First-principles data

compound & space group & case & functional & result \\
\hline
α-Al2O3 & R-3c & C on Al's site, charge +3, C1 but nearly C3 symmetry & r2SCAN meta-GGA & mean separation of the defect's carbon atom from 3 neighbouring oxygen atoms 1.298 angstrom; total spin magnetic moment 2 Bohr magnetons \\
low quartz (silicon dioxide) & - & defect pair of C on the Si site and an O interstitial, charge +1, C1 symmetry & RPBE at r2SCAN's lattice & mean separation of the defect's carbon atom from 3 neighbouring oxygen atoms 1.296 angstrom; length of the defect's O-O bond 1.350 angstrom \\